Simulation summary

gas-phase reaction HCHO → HCO + H
functional: r2SCAN-D4//PBE0-D3(BJ)
remark: not checked against measurements
Δ<sub>r</sub>H(298 K): 351.9 kJ mol⁻¹